Task: estimate the r2SCAN meta-GGA result for CuPt-ordered AlGaAs2 [R3m, no. 160].
Answer: largest longitudinal piezoelectric stress coefficient 0.18 C/m², largest longitudinal piezoelectric strain coefficient 1.5 pC/N, largest longitudinal piezoelectric voltage coefficient 14.6 mV m/N, largest piezoelectric shear coefficient 2.7 pC/N, hydrostatic piezoelectric coefficient 0.0 pC/N and largest coupling of a longitudinal thickness vibration 0.2 %